| formula | symmetry | case | functional | nearest-neighbour Ce–N distance, charge state +2 [Å] | Ce dopant offset from the lattice site at q = +2 [Å] | nearest-neighbour Ce–N distance, charge state +1 [Å] | Ce dopant offset from the lattice site at q = +1 [Å] | nearest-neighbour Ce–N distance, charge state 0 [Å] | Ce dopant offset from the lattice site at q = 0 [Å] |
|---|---|---|---|---|---|---|---|---|---|
| Al7BN8 | Cm | cerium atom occupying an aluminum lattice site (Ce_{Al}), an ordered alloy, on the 4b site with 4 N neighbours at a mean 1.90 Å | r2SCAN meta-GGA | 2.16 | 0.30 | 2.19 | 0.19 | 2.20 | 0.14 |